{"formula": "amorphous InGaZnO₄ cooled from the melt at 3 K/ps", "case": "O atom (bonded to 3 Ga; 3.84 Å from the defect) at interstitial H (charge -1; as H on metal; nearest metals In at 1.7 Å, Zn at 2.5 Å, Ga at 2.7 Å, Ga at 2.7 Å and Ga at 3.6 Å)", "xc": "HSE06 on r²SCAN geometries", "remark": "such values missed their lab check; a learned potential made the glass; usually not the lowest form at this charge; includes a lasting rearrangement of the glass", "quadrupole coupling C_Q of ¹⁷O [MHz]": 3.50}